Compound & Space group & System & Functional & Net magnetic moment [μB/atom] \\
\hline
Cs2LiCrBr6 & P-3m1, trigonal & (10-10) facet, film 19.3 angstroms in thickness & DFT-HSE06 & 0.30 \\
Mn2Co3Al & Cmmm, orthorhombic & (010) facet, film 5.9 angstroms in thickness & optB88-vdW & 1.34 \\